Computed values

compound  space group  system  functional  remark  result
amorphous indium-gallium oxide (3:1 In:Ga)  -  In atom (bonded to 5 O; 2.92 Å from the defect) at an O vacancy holding two H (charge +2; as one H on metal and a hydroxyl; the missing O was bonded to 3 In and 1 Ga; nearest metals In at 2.1 Å, Ga at 2.2 Å, In at 2.2 Å, In at 2.5 Å and In at 3.4 Å)  HSE06 on r²SCAN geometries  such values missed their lab check, which had only other elements; a learned potential made the glass  ¹¹⁵In NQCC (C_Q) 210 MHz
HZO  Pc  W-on-Hf substitution paired with a Zr vacancy, polar orthorhombic phase, Hf and Zr in alternate (001) planes, charge -3, spin 1/2, about C1 symmetry, nucleus: O with 1 W at 2.09 Å, 2 Zr at 2.14 to 2.38 Å and 1 Hf at 2.23 Å, 2.09 Å from the atom with the most spin  HSE  -  isotropic part of the ¹⁷O hyperfine tensor 0.11 MHz; anisotropic part b of the ¹⁷O hyperfine interaction (A∥ = a<sub>iso</sub> + 2b) -5.08 MHz; eQV_zz/h at the ¹⁷O nucleus -1.73 MHz; electric field gradient asymmetry parameter 0.59; net spin within the atom's Voronoi cell 0.043 electrons; p-projected spin magnetization within the atom's PAW sphere 0.013 electrons
reaction TaH2Cp2* → TaH2(Cp)* + (Cp)* on N-terminated ε-TaN(10-11)  -  -  r²SCAN+rVV10//rev-vdW-DF2  this method puts whole depositions too far uphill; an adsorbate's ring lies on the surface, and has nearly left its metal  surface reaction energy ΔE, each adsorbate in its own cell -1.34 eV
amorphous In-Ga-Zn oxide (In:Ga:Zn = 1:1:4)  -  Ga atom (bonded to 4 O; 3.74 Å from the defect) at an O vacancy holding one H (charge -1; as H on metal; the missing O was bonded to 1 In and 2 Zn; nearest metals Zn at 1.6 Å, Zn at 1.8 Å, In at 1.8 Å, Zn at 2.8 Å and In at 2.9 Å)  HSE06 on r²SCAN geometries  such values missed their lab check; a learned potential made the glass; metals trap two of the electrons, and in HSE06 such forms are almost never as stable as charge +1; the sign means little, as η is near 1  NQCC C_Q for Ga-71 13.5 MHz
gallium antimonide  -  Si-on-Sb substitution paired with a Sb vacancy, charge 0, atom: Ga with 1 Si at 2.39 Å and 2 Sb at 2.64 Å, 2.4 Å from the defect  PBEsol ΔSCF on r²SCAN geometries  such values missed their lab check, which had only other elements; one k-point can split like atoms by about 0.3 eV; less sure, as charge may have moved towards the hole  Ga 2p core-level shift relative to the perfect crystal 0.18 eV
aqueous oxidation of the Si-Si bond of SiF3-SiH2PH2 (a cluster model of phosphorus-doped silicon) by peracetic acid  -  stepwise oxidative pathway, 1 M etchant, 3 added explicit waters  PBE0-D3(BJ)/SMD//B3LYP-D4  this method missed its lab check; the change with temperature is unreliable  log₁₀(k<sub>TST</sub>/s⁻¹) per bond (80 °C, [etchant] = 1 M) 6.3
•N≡Ga3 center near the interface of HfO<sub>2</sub> on GaN(0001)  -  1.1 Å into the GaN from interface 2, the N face, (000-1), of GaN against HfO2, total charge +1, reaction: N-H + H on an anion → bare N + H2  HISS  one path at one site in one model; the bonds that change differ from those named; may include a change elsewhere in the stack; more than one step, with one saddle converged; a lower spin state wasn't relaxed; not checked against measurements  activation energy of the forward reaction 5.98 eV
H<sub>2</sub>* → 2 H* on the (112) facet of tetragonal MoSi<sub>2</sub>, Si-terminated and precovered with 8.1 Cl per nm²  -  1.24 nm² surface supercell  optB88-vdW//rev-vdW-DF2  the same calculation in rev-vdW-DF2 missed its lab check on clean surfaces' barriers; the layer has a lower arrangement that the search missed; the surface itself rearranges; counts from the reactant's rearranged layer; may include a further rebuilding of the surface; DFT didn't follow the whole path  transition-state energy relative to the gas-phase reactant 0.84 eV
acetic acid adsorbed on bare amorphous HfO2  -  coverage 0.84 per nm², reacted: split into C2H3O2 (on Hf) and H (on O), 1 O-H bond opened  RPBE-D3//r²SCAN+rVV10  not checked against measurements; one small patch, and a learned potential made the glass; other products may be lower  energy of reactive adsorption from the gas phase, negative for exothermic adsorption -2.10 eV
interstitial Pd in amorphous Pd<sub>80</sub>Si<sub>20</sub>  -  initially placed in the largest voids and relaxed, averaged over sites  r²SCAN  not checked against measurements; a learned potential made the glass; some hops end in hardly any well  E<sub>sol</sub> at the saddle point of the easiest hop, referenced to bulk Pd 1.38 eV
Zr substituted at the Ti position in non-crystalline Ru<sub>50</sub>Ti<sub>50</sub>  -  site-averaged  r²SCAN  this method missed its lab check; a learned potential made the glass; some hops don't start from their lowest state; only 1 site gave a value; sites were chosen for an easy hop of the host's atom  ΔE<sub>a</sub> vs Ti self-diffusion, vacancy hop (barrier difference − binding) -0.68 eV
titanium disilicide  Cmcm  interstitial Li diffusion, lattice constants a < c < b  PBEsol on r²SCAN geometries  not checked against measurements  in-plane migration barrier, (010) plane 2.24 eV; 3D migration barrier 2.81 eV; dissolution energy of Li at the rate-limiting saddle point (reference: bulk lithium) 4.30 eV